Computed values

Compound & Symmetry & Functional & Calculated SOC-corrected minimum direct gap [eV] \\
\hline
Ba2ThP2N6 & R-3m & r²SCAN & 2.08 \\
WTe2 & R3m & r2SCAN+rVV10 & 0.84 \\